We ran transition-state theory on r2SCAN+rVV10 with PBEsol's prefactor on a single adatom of Ru on W(110) with one quarter of its top-layer sites taken by Cr (remark: not checked against measurements; the slab's magnetism may be an artefact; the added element's arrangement is assumed) and found that its jump rate per path along the easiest diffusion direction at 25 °C is 0.0057 s⁻¹, its jump rate per path along the easiest diffusion direction at 100 °C is 4.7 s⁻¹, its jump rate per path along the easiest diffusion direction at 250 °C is 9900 s⁻¹ and its jump rate per path along the easiest diffusion direction at 400 °C is 690000 s⁻¹.
When the reaction Cl* + H* → HCl (ligand's removal by adsorbed hydrogen; following HCl → Cl* + H*) on clean (111) surface of Cu (lateral cell area of 0.88 nm²) is calculated with transition-state theory on RPBE//r2SCAN+rVV10 (remark: not checked against measurements), the log10(k/s⁻¹) at 100 °C is -0.6, the log10(k/s⁻¹) at 200 °C is 2.5, the log10(k/s⁻¹) at 300 °C is 4.5 and the log10(k/s⁻¹) at 400 °C is 6.0.
When an O vacancy with added 2 H near the interface of Al2O3 on 4H-SiC(0001) (0.8 Å into the amorphous Al2O3 from interface 1, the Si face, (0001), of 4H-SiC against Al2O3) is calculated with HISS (remark: one site in one model; includes a wider rearrangement of the stack; not checked against measurements), the passivation reaction energy Er w.r.t. H2 molecules, with the Fermi energy at the centre of the 4H-SiC band gap (negative values exothermic) is -0.74 eV.
We ran r2SCAN+rVV10 on the band of the bend of OH bonded to two Ga (one mode per cell) at the reacting site after the step O-GaMe2* + H2O → O-GaMe(OH)* + CH4 (earlier: GaMe3 binds at O-H and loses Me as CH4) on a-InGaZnO4 (6.9 OH/nm²) (A_cell = 1.2 nm²) (remark: such values missed their lab check in r2SCAN+rVV10; one small patch, and a learned potential made the glass; the product may have lower forms) and found that its harmonic normal-mode frequency is 918 cm-1.
We ran ωB97X-D3(BJ) on the transition state of the gas-phase protolysis TaCp(CO)4 + N2H4 → Ta(NH2NH)(CO)4 + CpH (S = 0 pathway) and found that its distance between the H and C atoms of the bond being made is 1.30 angstrom and its Mayer bond order of the incipient H···C bond is 0.59.
We ran r2SCAN on an H atom (neighbours Ga at 1.61 Å (which has 3 O), Ga at 1.79 Å (4 O); nearest O at 2.48 and 2.49 Å) at an O vacancy with one H 3.1 Å away (charge 0; as H on metal; the missing O was bonded to 2 Ga and 1 Zn; the metals nearest to the vacant site are In at 1.9 Å, Zn at 2.2 Å, Ga at 2.7 Å, In at 3.0 Å and Ga at 3.1 Å) in amorphous In-Ga-Zn oxide (In:Ga:Zn = 1:1:2) (remark: not checked against measurements; a learned potential made the glass; it may ionize in a larger cell; this form is never the stable one in HSE06) and found that its ¹H Fermi contact hyperfine coupling is 5.1 MHz, its ¹H hyperfine coupling tensor principal component (smallest in magnitude) is 4.1 MHz, its principal ¹H hyperfine coupling constant of intermediate magnitude is 4.2 MHz and its principal value of A(¹H) with the largest magnitude is 7.0 MHz.
When a single O vacancy near where HfO2 meets the Ga-terminated (001) face of GaAs (5.7 Å into the amorphous HfO2 from interface 2, the lower cation-terminated (001) face of GaAs against HfO2, at a site bonded to 3 Hf) is calculated with HSE06 (remark: one site in one model; one charge is only metastable; not converged with the cell's size; this method missed its lab check; includes rebonding), the vertical trap level above EV of GaAs, charge state 0 → +1 is 0.96 eV, the E_rel (q: 0 → +1, after the vertical transition) is 1.89 eV and the mass-weighted distortion ΔQ (+1/0) is 27.1 amu^½ Å.
We ran r2SCAN + T-matrix and Boltzmann transport on the Ta_i defect in ZB GaAs (defect conc. 1E20/cm3, q = +2, 3 unpaired e⁻, excl. free-carrier scattering) (remark: this method missed its lab check on dopants that give free carriers; the defect's scattering is probably a little low; leaves out scattering by the defect's spin or reorientation) and found that its average rate of phonon scattering by defects at 0.5 THz is 0.096 ns⁻¹, its average rate of phonon scattering by defects at 1 THz is 2.2 ns⁻¹, its average rate of phonon scattering by defects at 1.5 THz is 19 ns⁻¹, its average rate of phonon scattering by defects at 2 THz is 83 ns⁻¹, its average rate of phonon scattering by defects at 3 THz is 110 ns⁻¹ and its average rate of phonon scattering by defects at 4 THz is 25 ns⁻¹.
We ran HSE06 ΔSCF on r2SCAN+rVV10 geometries on a surface Al atom (bonded to 3 O, H and Cl; 1.9 Å below the adsorbate-free surface's top heavy atom) beside the adsorbed product of the step O-H* + SiH2(NEt2)2 → O-SiH2(NEt2)* + HNEt2 on chlorinated (0001) surface of α-Al2O3 carrying 5.1 terminal (singly bonded) Cl and 5.1 bridging OH per nm² (adsorbed at an areal density of 0.73/nm²) (remark: its lab check passed, but had no case like this; the product may have lower forms) and found that its XPS chemical shift of Al 2p3/2 from the substrate component is 0.14 eV.
We ran rev-vdW-DF2 on outward diffusion of P at the Si-terminated TaSi2(10-12) surface (1.0 P atoms/nm², from its most stable site up to 2.15 Å deep to that on the surface) (remark: not checked against measurements; a host atom moved far off its site; metastable, as a structure with a displaced host atom lies over 1 eV lower) and found that its overall energy barrier without zero-point correction is 0.34 eV.
When TiO2 (anatase, 16 f.u.) with Ti partially replaced by 2 Y and 1 Mo (most stable arrangement identified, P1 cell fully relaxed at 0 GPa) is calculated with r2SCAN+rVV10 (remark: not checked against measurements), the maximum displacement of oxygen atoms from their ideal sites is 0.70 angstrom.
When an O atom (bonded to 2 In, 1 Ga and 1 Zn; 3.17 Å from the defect) at interstitial H (charge +1; as a hydroxyl; nearest metals Zn at 2.5 Å, In at 2.8 Å, In at 2.9 Å, In at 3.0 Å and In at 3.0 Å) in amorphous InGaZnO_x (In/Ga/Zn molar ratio 10/1/1) is calculated with r2SCAN (remark: not checked against measurements; a learned potential made the glass; the structure isn't a minimum in HSE06; includes a lasting rearrangement of the glass; without the cell's charged background, about 0.2 eV higher per unit of positive charge; with the core hole its sign may differ), the initial-state oxygen 1s core-electron binding energy minus its mean value in the film without defects is 0.33 eV and the initial-state contribution to the O 1s binding energy shift, referenced to the same atom with no defect present is -0.65 eV.
When the reaction H2* + Cl* → HCl* + H* on Al/Cu-terminated θ-CuAl2(101) is calculated with harmonic transition-state theory on r2SCAN+rVV10//rev-vdW-DF2 (remark: the same calculation in rev-vdW-DF2 missed its lab check on barriers), the log10 k_fwd (s⁻¹ per site, unit coverages) at 200 °C is -3.1, the log10 k_fwd (s⁻¹ per site, unit coverages) at 300 °C is -1.0, the log10 k_fwd (s⁻¹ per site, unit coverages) at 400 °C is 0.6 and the log10 of the site-normalized backward rate constant in s⁻¹ at unit coverages, 300 °C is 10.8.
When the reaction Sc(Me-amd)Cp2* + H* → ScCp2* + HMe-amd* on Al/Sc-terminated Al3Sc(111) precovered with 6.9 H per nm² (2.03 nm² cell, HMe-amd: N,N'-dimethylacetamidine, Me-amd: N,N'-dimethylacetamidinate) is calculated with harmonic transition-state theory on optB88-vdW//rev-vdW-DF2 (remark: the same calculation in rev-vdW-DF2 missed its lab check on clean surfaces' barriers; the layer rearranges into a higher form than its reference, and a lower one may exist; the search may have missed a lower arrangement of the layer; only an estimate, as no saddle converged; may be too fast, as any rise to the separated fragments isn't counted), the log10 k_fwd (s⁻¹ per site, unit coverages) at 200 °C is -14.9, the log10 k_fwd (s⁻¹ per site, unit coverages) at 300 °C is -10.3 and the log10 k_fwd (s⁻¹ per site, unit coverages) at 400 °C is -7.0.
We ran r2SCAN on the V_N defect in hexagonal BN (net magnetization 0 μB (q = +1), 1 μB (q = 0)) (remark: such values missed their lab check) and found that its emission FWHM at 0 K for electron capture in charge state +1 is 0.40 eV and its free-to-bound emission linewidth at 0 K (hole capture in charge state 0) is 0.56 eV.
We ran r2SCAN on Re migration by the vacancy mechanism in Au [Fm-3m] (path: the lowest for long-range travel, on Au's site, paired with a vacancy of Au) and found that its barrier height for migration is 1.21 eV.